Calculated properties

the reaction 3 Rh(Me-amd)(CO)2(g) + 8 SiH3Cl(g) → Rh3Si4(s) + 3 CH3NCCH2(g) + 4 SiCl2(g) + 3 HCN(g) + 6 CO(g) + 33/2 H2(g) (Me-amd: N,N'-dimethylacetamidinate) was studied in CCSD(T) with measured sublimation enthalpies and rev-vdW-DF2's formation energy of the solid, where its ΔrH(298 K) equals 9.90 eV.

Within PBE0-D3(BJ), the gas-phase reaction RhCp(chd) → RhCp + chd (chd: 1,3-cyclohexadiene) (remark: not checked against measurements) is found to have a BDE_298 of 326.5 kJ/mol and a reaction entropy at a temperature of 298 K and a pressure of 1 bar of 194 J/(mol K).

Within r2SCAN meta-GGA, the V_Ti–Cl complex in TiAl3 (space group I4/mmm) (Cl coordinated by 3 Ti and 9 Al, one Al displaced from its lattice site onto the Ti sublattice) is found to have a Cl LVM energy (lowest of 3 modes, fixed host) of 26 meV, an energy quantum of the second-highest of the three localised chlorine vibrations with the host held fixed of 27 meV and a highest Cl vibrational frequency ħω in the rigid-lattice approximation of 29 meV.

Within r2SCAN with semicore states, a Ga atom (bonded to 4 O at 1.84 to 1.88 Å) in a-In–Ga–Zn–O with cation ratio In:Ga:Zn = 2:3:1 (defect-free, melt-quenched sample 2) (remark: such values missed their lab check; a learned potential made the glass) is found to have a C_Q (e²qQ/h) of ⁷¹Ga of 14.1 MHz.

Within PBEsol (partly with r2SCAN force constants) + T-matrix and Boltzmann transport, an interstitial sodium atom in alpha-Ge (N_defect = 1e20 cm^-3, charge state +1, free-carrier scattering omitted) (remark: the same calculation in r2SCAN missed its lab check on dopants that give free carriers; the host's gap nearly or wholly closes in this functional) is found to have a κ_lat at 300 K with defect-induced IFC changes alone (defect mass set to zero) of 40.5 W/(m·K).

Within HSE06//r2SCAN+rVV10, the removal of one surface atom as H2O(g) on restructured clean m-HfO2(001) after adsorption of 11.4 HF molecules per nm² (cell area 1.05 nm²) (remark: not checked against measurements; a rebuilt layer, which a real surface needn't reach; an upper bound) is found to have a removal energy at the easiest site found, with any ligands taken from the surface of 0.57 eV.

The N primary knock-on atom (PKA) in Si3N4 (β-Si3N4, 182-atom supercell, T = 0 K, single 20.6 eV recoil event, site not on a 3-fold axis, coordinated by 3 Si, initial velocity ≈3° from directly away from one bonded atom, 54° from the vector to a bonded atom and 93° from [0001], N lying 4.2 Å along and 0.2 Å off the recoil line) was studied in r2SCAN molecular dynamics, where its potential energy relative to the perfect crystal at 25.78 fs equals 15.75 eV, its potential energy relative to the perfect crystal at 38.85 fs equals 15.83 eV, its potential energy relative to the perfect crystal at 59.57 fs equals 15.13 eV, its potential energy relative to the perfect crystal at 87.08 fs equals 15.91 eV, its potential energy relative to the perfect crystal at 132.52 fs equals 14.41 eV and its potential energy relative to the perfect crystal at 195.56 fs equals 14.26 eV.

scission of surface-bound CH3C(C)(CH3)NH2 into surface-bound CH3C(C)CH3 and NH2 on Ru(0001) was studied in r2SCAN+rVV10//rev-vdW-DF2 (remark: the same calculation in rev-vdW-DF2 missed its lab check), where its barrier height from the adsorbed reactant to the transition state equals 1.00 eV.

A tin substitutional on silicon in sinoite (Si2N2O) (charge -1, spin 1/2, about C1 symmetry, nucleus: Si with 1 O at 1.64 Å and 3 N at 1.66 to 1.72 Å, 3.09 Å from the atom with the most spin) was studied in r2SCAN on HSE06 geometries (remark: this charge is never the stable one; the isotropic part lacks core polarization), where its Fermi-contact hyperfine coupling a for silicon-29 equals 6.29 MHz and its silicon-29 dipolar hyperfine coupling constant (A∥ − A_iso)/2 equals -0.90 MHz.

the gas-phase reaction WCp2H2 → WCp2H + H was studied in r2SCAN-D4//PBE0-D3(BJ) (remark: not checked against measurements), where its BDE_298 equals 303.9 kJ/mol.

Within r2SCAN meta-GGA, a Ga atom (bonded to 4 O; 3.49 Å from the defect) at an O vacancy holding two H (charge 0; as two H on metals; the missing O was bonded to 4 In; nearest metals In at 1.9 Å, In at 2.4 Å, In at 2.6 Å, In at 3.5 Å and In at 3.6 Å) in amorphous In-Ga-Zn oxide (In:Ga:Zn = 2:1:1) (remark: such values missed their lab check; a learned potential made the glass; includes a lasting rearrangement of the glass) is found to have a C_Q (e²qQ/h) of ⁷¹Ga of -12.7 MHz and a quadrupolar asymmetry parameter ηQ of 0.82.

H2 on EtCp-precovered Rh(111) (2.5 EtCp/nm²) (A = 1.57 nm²) was studied in rev-vdW-DF2 (remark: an adsorbed state may be short-lived; it may split as it lands), where its Bader net charge Q_ads equals -0.01 e, its ΔΦ_ads equals 0.03 eV and its highest harmonic vibrational frequency of the adsorbate equals 4245 1/cm.